First-principles data

formula & symmetry & case & method & remark & result \\
\hline
ordered Sr0.5Ca0.5Zr0.5Ti0.5O3 & P-42c & uniaxial strain ε = +1% along [001] & DFT-LDA & - & hole mass (harmonic mean over directions) 1.056 m_e; energy relative to the unstrained cell 1.187 meV/atom; uniaxial stress, positive in tension 3.186 GPa \\
CuGaSiO4 & Cc & -1.5% biaxial strain in the (001) plane & GGA-PBE & doubtful & hole mass (harmonic mean over directions) 4.255 m_e \\
Zn2AsBr & P2 & +1.6% isotropic strain within the (001) plane & GLLB-SC & - & hole mass (harmonic mean over directions) 0.240 m_e \\
Li3AgB4C4 & P2/m & - & GGA-PBE & - & hole mass (harmonic mean over directions) 0.344 m_e \\
wurtzite MgTe & P63mc & +0.75% biaxial strain in the (0001) plane & optB88-vdW & - & hole mass (harmonic mean over directions) 0.462 m_e; energy relative to the unstrained cell 0.818 meV/atom; mean in-plane stress, positive in tension 0.469 GPa \\
ordered Ge0.25Si0.75O2 & P3 & -2% isotropic strain within the (11-20) plane & GGA-PBEsol & - & hole mass (harmonic mean over directions) 1.892 m_e; energy relative to the unstrained cell 6.823 meV/atom; mean in-plane stress, positive in tension -3.329 GPa \\
InB2AlP4 & Amm2 & - & r²SCAN & - & hole mass (harmonic mean over directions) 0.293 m_e \\
CdSnO2 & P4/nmm & - & DFT-LDA & - & hole mass (harmonic mean over directions) 0.687 m_e \\
ordered Si0.5Ge0.5 & R3m & +0.5% isotropic strain within the (11-20) plane & GGA-PBEsol & - & hole mass (harmonic mean over directions) 0.122 m_e; energy relative to the unstrained cell 0.609 meV/atom; mean in-plane stress, positive in tension 0.908 GPa \\
WMo2S6 & Cm & - & PBE+D3(BJ) & - & hole mass (harmonic mean over directions) 0.759 m_e \\
GaB3N2P2 & P3m1 & fixed AlB3N2P2 cell & rev-vdW-DF2 & - & hole mass (harmonic mean over directions) 1.061 m_e \\
LaLuNb2O8 & C2 & - & GGA-PBE & doubtful & hole mass (harmonic mean over directions) 1.753 m_e \\
Cd4CCl4 & I4/mmm & - & WC & - & hole mass (harmonic mean over directions) 1.328 m_e \\
ordered In0.5GaAl0.5S3 & R3 & - & PBE+D3(BJ) & - & hole mass (harmonic mean over directions) 0.641 m_e \\
InSbSe2Te & R3m & - & GLLB-SC & - & hole mass (harmonic mean over directions) 0.515 m_e \\
ZrGeSiO6 & P2 & P = 10 GPa & GGA-PBE & doubtful & hole mass (harmonic mean over directions) 2.946 m_e \\
TiWO5 & I4mm & - & GGA-PBEsol & doubtful & hole mass (harmonic mean over directions) 1.355 m_e \\
CsLiSnN2 & P-4m2 & +1% biaxial strain in the (001) plane & r²SCAN & doubtful & hole mass (harmonic mean over directions) 1.574 m_e \\
YSc2Ga2N5 & Imm2 & uniaxial strain ε = -1.6% along [001] & r²SCAN & - & hole mass (harmonic mean over directions) 0.440 m_e; energy relative to the unstrained cell 3.079 meV/atom; uniaxial stress, positive in tension -5.578 GPa \\
ordered AlSe0.75S0.25 & P3m1 & - & r²SCAN & - & hole mass (harmonic mean over directions) 0.497 m_e \\
ordered ZnSn0.5Ge0.5O3 & R3 & +0.75% isotropic strain within the (0001) plane & r²SCAN & doubtful & hole mass (harmonic mean over directions) 3.341 m_e \\
Cu2CdTiTe4 & I-42m & -1% uniaxial strain along [110] & GGA-PBEsol & doubtful: the gap is so narrow that the bands may be inverted & hole mass (harmonic mean over directions) 1.038 m_e \\
Sc2AgCuCl8 & P-4 & +4.5% isotropic strain within the (110) plane & GGA-PBE & doubtful & hole mass (harmonic mean over directions) 7.888 m_e \\
ordered BaZr0.5Ti0.5O3 & Fm-3m & - & DFT-LDA & - & hole mass (harmonic mean over directions) 1.131 m_e \\